Computed values

α-cristobalite SiO2(101) with 4.9 single silanols per nm², Co atom (in CHCoO2; bonded to 2 O and C, and to 2 O of the surface) of the adsorbed product of the step O-Co(C5H5)* + HCOOH → O-Co(O2CH)* + CpH (earlier: CoCp2 binds at O-H and loses Cp as CpH), coverage 0.61 per nm²
functional: r2SCAN+rVV10
remark: the product may have lower forms
shortest bond length Co-O: 2.05 Å
longest bond length Co-O: 2.06 Å
bond length Co-C: 2.37 Å
shortest bond length Co-O (to the surface): 1.83 Å
longest bond length Co-O (to the surface): 2.06 Å
height above the adsorbate-free surface's top heavy atom: 0.7 Å